DFT results

Task: estimate the RPBE ΔSCF on r²SCAN+rVV10 geometries result for a C atom (in C2H6Al; bonded to 3 H and Al, and to Ru of the surface) of the adsorbed product of the step AlMe3 → AlMe2* + Me* on bare Ru(0001) (coverage 0.99 per nm²) (remark: not checked against measurements; the product may have lower forms).
Answer: C 1s CLS (reference: C bonded to 3 H and Al in TMAl gas, WF of the adsorbate-free surface added) -0.94 eV

Task: estimate the hybrid DFT (HSE06) result for a Ga_In center in bixbyite indium oxide (Ia-3) (charge +1, spin 1/2, on the In site with 6 O at a mean 2.18 Å, about C1 symmetry, nucleus: In with 6 O at 2.12 to 2.23 Å, 2.23 Å from the atom with the most spin).
Answer: ¹¹⁵In nuclear quadrupole coupling constant -117 MHz, nuclear quadrupole coupling asymmetry η 0.22, N↑ − N↓ in the atom's Voronoi cell -0.009 electrons, s-projected spin magnetization within the atom's PAW sphere -0.007 electrons, l = 1 component of the spin population in the atom's PAW sphere -0.007 electrons and d contribution to the site's PAW-sphere spin magnetisation 0.002 electrons